First-principles data

purple plague (AuAl2) (space group Fm-3m), Sn substituting for Au, 12.5% Sn | r²SCAN+D3(BJ)-ATM | density of states within about 0.4 eV of the Fermi level: 0.218 states/eV per atom
W3Ta2S5Se5 (space group Cm), neutral antisite sulfur on the selenium sublattice (site 1 of 5), 30-atom cell | r²SCAN+D3(BJ) | density of states within about 0.4 eV of the Fermi level: 0.222 states/eV per atom
Pb2Pt (space group I4/mcm), arsenic-for-lead substitution, 1 in 16 | r²SCAN+rVV10 | density of states within about 0.4 eV of the Fermi level: 0.458 states/eV per atom
LaMg4Ca3 (space group P4/mmm) | rev-vdW-DF2 | density of states within about 0.4 eV of the Fermi level: 0.963 states/eV per atom